Calculated properties

MACE-MPA-0 (machine-learned potential) predicts that GeO4Si (No. 20) has a volume per atom of 16 A^3/atom. PBEsol predicts that GeMg2N4Sn (No. 7) has a volume per atom of 13 A^3/atom.